Calculated properties

formula  symmetry  system  method  remark  result
amorphous InGaZnO₄ generated with a cooling rate of 3 K/ps  -  O atom (neighbours Ga at 1.88 Å (which has 4 O), Zn at 2.00 Å (3 O), Zn at 2.10 Å (4 O), In at 2.18 Å (5 O); 2.97 Å from the defect) at an O vacancy (charge +2; the missing O was bonded to 1 In, 1 Ga and 2 Zn; nearest metals Zn at 2.2 Å, In at 2.5 Å, Ga at 2.7 Å, Zn at 3.0 Å and In at 3.5 Å), convolved with a 1 eV broadening function, energies calibrated on the observed peak of ZnO  r²SCAN with half a core hole  not checked against measurements; a learned potential made the glass; includes a lasting rearrangement of the glass  O K-edge absorption cross section at the 1st of 2 peaks 1.09 Mb; σ_peak (O K-edge, 2nd of 2 peaks) 1.33 Mb
amorphous SiO₂ with a surface OH density of 4.1 nm⁻²  -  band of the antisymmetric deformation of CH3 bonded to N (4 modes per cell) at the reacting site after the step O-H* + O-Hf(C5H5)(NMe2)2* → (O)2Hf(C5H5)(NMe2)* + HNMe2 (earlier: HfCp(NMe2)3 binds at O-H and loses NMe2 as HNMe2), simulation cell of 1.5 nm²  DFT (PBEsol)  not checked against measurements; one small patch, and a learned potential made the glass; the product may have lower forms; rough, from few k-points  integrated IR absorption intensity per cell, summed over both in-plane polarisations 34 km/mol
initially bare Ru(0001), after adsorbing 7.9 Br per nm²  -  0.76 nm² cell  RPBE//r²SCAN+rVV10  r2SCAN+rVV10 missed its lab check on level shifts  surface work function 4.80 eV; work-function difference, modified minus unmodified surface 0.00 eV
monoclinic HfO₂  No. 14  O monovacancy, charge -1, spin 1/2, on the O site with 4 Hf at a mean 2.20 Å, about C1 symmetry, nucleus: Hf with 6 O at 2.02 to 2.29 Å, 3.27 Å from the atom with the most spin  r²SCAN on HSE06 geometries  hardly checked against measurements for such a metal; the orbital term is left out, and may be large; the isotropic part lacks core polarization  isotropic component of the ¹⁷⁷Hf hyperfine tensor -8.90 MHz; dipolar ¹⁷⁷Hf hyperfine coupling constant T (A∥ = a_iso + 2T) 3.14 MHz
bare Si(001)-2×1 surface  -  reaction SiH3Cl(g) → SiH2Cl* + H* (dissociative adsorption) at neighbouring atoms of two dimers in one row (bare Si and bare Si), surface supercell of 2.36 nm²  rev-vdW-DF2//r²SCAN+rVV10  not checked against measurements; the path was followed in a higher electronic state  reaction energy relative to the separated reactants -1.87 eV
O/Cu(111) (single adatom)  -  -  transition-state theory on r²SCAN+rVV10  this method missed its lab check on barriers  jump rate per path along the easiest diffusion direction at 25 °C 1.7e+06 s⁻¹; jump rate per path along the easiest diffusion direction at 100 °C 3.8e+07 s⁻¹; jump rate per path along the easiest diffusion direction at 250 °C 1.3e+09 s⁻¹; jump rate per path along the easiest diffusion direction at 400 °C 9.4e+09 s⁻¹
bare molybdenum(110)  -  reaction [C4H9S]* + TaCl5 → Cl* + [C4H9S]TaCl4 at a full inhibitor layer of butanethiol (bound by BuSH → C4H9S* + ½ H2; 5.9 per nm²), supercell area of 1.54 nm²  optB88-vdW//r²SCAN+rVV10  not checked against measurements; an inhibitor lifts off the surface, over an unknown barrier; includes a rearrangement of the surface; the top may be a constrained point on the way into the layer  transition-state energy relative to the separated reactants 1.23 eV